Simulation summary

We ran r²SCAN on Cs2AsPS6 (Imm2) and found that its electron effective mass is 1.03 m₀.
When Hf2Sn2PtSe10 (Cm) is calculated with r²SCAN, the electron effective mass is 0.95 m₀.
We ran r²SCAN+D3(BJ) on Ga8Te5Se2S (Pm) and found that its electron effective mass is 0.28 m₀.
We ran rVV10 on a 2D sheet of SnS2 (R-3m) (2 layers) and found that its electron effective mass is 0.39 m₀.
When Cs4TlCl5 (I4) is calculated with LDA (remark: doubtful), the electron effective mass is 0.88 m₀.
When Na3LiC2O6 (P-6m2) is calculated with r²SCAN, the electron effective mass is 0.67 m₀.
When Cs2NbSeCl5 (I4mm) is calculated with GAM, the electron effective mass is 2.80 m₀.
We ran LDA on Ge2SeTe (Pmc2_1) and found that its electron effective mass is 0.20 m₀.
When LiZrRhPb (F-43m) is calculated with r²SCAN, the electron effective mass is 2.31 m₀.
We ran r²SCAN on ScAl3As4S16 (I-4) and found that its electron effective mass is 0.76 m₀.
We ran PBEsol on MgCd3Zn2Te2S4 (Cm) and found that its electron effective mass is 0.13 m₀.
We ran TASK on Li2AlGaSeTe3 (P1) and found that its electron effective mass is 0.56 m₀.